Computed values

CsK4H5 in C2/m, -1% biaxial strain in the (001) plane / r2SCAN / largest Cs–ligand distance in the first coordination shell: 3.058 Å / strain perpendicular to the (001) plane: 0.527 %
Cs2MoO2S2 in C2/c, No. 15, under biaxial strain of -2.4% in the (001) plane / r2SCAN / largest Cs–ligand distance in the first coordination shell: 3.069 Å / strain perpendicular to the (001) plane: 1.653 %